formula, space group, case, functional, remark, result, lab value
AuPSr, "P2_13, cubic", -, HISS, -, electron effective mass m* 0.55 m_0, -
SSe3Sn2, "P1, triclinic", "As(Se) (site 5 of 6), substituted fraction x = 1/12", r2SCAN+D3(BJ), -, lattice constant a 3.759 Å; unit-cell edge length b 6.599 Å; length of lattice vector c 12.78 Å; average distance from the dopant site to its 3 nearest neighbors 2.715 Å; volumetric strain based on volume per atom -0.937 %, -
BaLaO, "P4/nmm, tetragonal", -, r2SCAN+rVV10, -, density of states within about 0.4 eV of the Fermi energy 1.090 states/eV per atom, -
AsBa3Br2Cl, "P4/mmm, tetragonal", -, PET-MAD-S 1.6 (machine-learned potential), -, volume 40 Å³ per atom, -
In2Mg5Sn2, "C2/m, monoclinic", -, PBEsol, -, formation enthalpy -0.1 eV/atom, -
Co, P6/mmm, -, LDA, -, density of states within about 0.2 eV of the Fermi energy 0.822 states/eV per atom; Fermi-surface average of v_F 3.191 10⁵ m/s; spin polarisation in the vicinity of the Fermi level -39.95 %; highest spin moment of any atom 1.615 μB; MAE (positive for easy axis) -0.166 meV per atom; K_MCA (> 0 for an easy axis) -2.611 MJ/m³, "Co (P63/mmc): magnetic anisotropy constant = 0.43 MJ/m³ (298 K, K1); Co (phase not stated): ordered moment = 1.71 μB (for Co, spin moment, 3d plus 4s, neutron diffraction)"
LaN2Zr, "R-3m, rhombohedral", "Mo(Zr), substituted fraction x = 1/7", BEEF-vdW, -, density of states within about 0.4 eV of the Fermi energy 0.298 states/eV per atom, -
BaScAsO5, C2/c, "neutral O vacancy (site 2 of 3), 32-atom cell", vdW-DF, -, calculated largest spacing between adjacent energy levels near the Fermi level 3.364 eV; calculated E_LUMO − E_HOMO 3.364 eV, -
Ga6PAs4Sb, Pm, "neutral Sb-on-As antisite (site 4 of 4), 24-atom cell", B3PW91, -, calculated largest spacing between adjacent energy levels near the Fermi level 1.100 eV; calculated E_LUMO − E_HOMO 1.100 eV, -
Hf2S3Se, Pm, "sheet, 3 layers", LDA, -, valence band maximum below the vacuum level 6.2 eV, -
BaAu2GeS2Se2, P21212, -, DD-r2SCANH, -, median optical transition energy E_med 6.109 eV, -
H2HfSe, "R3m, rhombohedral", "Sb(Se), substituted fraction x = 1/16", r2SCAN+D3(BJ), doubtful, net spin magnetic moment per cell 0.250 μB; highest spin moment of any atom 0.056 μB, -
BiSbS2I2, Pmn21, "sheet, 2 layers", rev-vdW-DF2, -, electron effective mass m* 0.30 m_0, -
TiV2, -, "film with its surfaces parallel to the (110) planes, thickness ~9 Å, Zr replacing the outermost Ti atoms", PBEsol, -, average nearest-neighbour interatomic distance 2.458 Å; distance between the outermost atomic planes 6.982 Å; nearest-neighbour distance from a substitution site to the rest of the slab 2.757 Å, -
BSe, "P-3m1, trigonal", -, EV93, -, calculated minimum direct band gap 3.222 eV, -
AsPd2Se, "P2_1/c, monoclinic", "Se(i)^{×}, 32 atoms/cell", HSE12s, -, density of states within about 0.4 eV of the Fermi energy 0.349 states/eV per atom, -
MgMnSTe, Pmc21, -, PBEsol, -, highest spin moment of any atom 4.252 μB, -
GaPt4Sc5 (1 1 0), "P4/mmm, tetragonal", film 9.3 angstroms in thickness, r²SCAN, -, average nearest-neighbour interatomic distance 2.739 Å; height difference between the highest and lowest nuclei in the film 7.513 Å; smallest interatomic separation 2.630 Å, -
CdO2Zn, "P-4m2, tetragonal", -, mBJ, -, calculated largest spacing between adjacent energy levels near the Fermi level 1.614 eV; calculated E_LUMO − E_HOMO 1.614 eV, -
In2SSe (1 0 0), "P2/m, monoclinic", film 13.9 angstroms in thickness, HSE03+SOC, -, workfunction 5.5 eV, -
CuGeAsS, R3m, -, v2-sregTM, -, density of states within about 0.4 eV of the Fermi energy 0.103 states/eV per atom, -
GaI5Na4 (1 0 0), "C2/m, monoclinic", film 13.1 angstroms in thickness, HISS, -, calculated minimum direct band gap 3.934 eV, -
InSeTl, "C2/m, monoclinic", -, PET-OMat-S (machine-learned potential), -, volume 32 Å³ per atom, -
EuIn4 (1 0 0), "C2/m, monoclinic", film 11.1 angstroms in thickness, HSE06, -, workfunction 4.0 eV, -